First-principles data

dehydrated amorphous SiO2 surface exposing strained silicon atoms and bearing 1.4 free OH groups per square nanometer, C atom (in C3H7Cl2Si; bonded to 3 H and C) of reacted Si(nPr)Cl3 (split into C3H7Cl2Si (on O) and Cl (on Si)), coverage 0.69 per nm² by r2SCAN on r2SCAN+rVV10 geometries (remark: one small patch, and a learned potential made the glass; the surface is metastable, as it has a lower form; other products may be lower) → net Bader charge of the carbon atom in the ground state -0.07 e, q_Bader(C) with the core hole (hole charge included) -1.07 e, adsorbate Bader electron gain in the core-hole state (overstates charge transfer) 0.07